Calculated properties

The reaction Ru(tmm)(CO)3 → Ru(tmm)(CO)2* + CO (Ru(tmm)(CO)3 = tricarbonyl(trimethylenemethane)ruthenium) at a full inhibitor layer of aniline (bound by aniline + OH* → C6H6N* + H2O; 4.2 per nm²), less one molecule per cell, on amorphous HfO₂ with 6.7 OH/nm² (1.19 nm² cell, gas at 10 Pa) was studied in transition-state theory on r2SCAN+rVV10 (remark: not checked against measurements; from a constrained structure, not a true saddle; one patch of a glass that a learned potential made; with estimated vibrations), where its Arrhenius parameter Ea for the rate constant from the adsorbed state at 250 °C equals 2.39 eV, its log10 of the attempt frequency for reaction from the adsorbed state in s⁻¹ at 250 °C equals 13.2, its decadic logarithm of the rate coefficient in s⁻¹ for reaction out of the adsorbed state at 250 °C equals -9.8 and its log10 of the reactive sticking probability at 250 °C equals -22.9.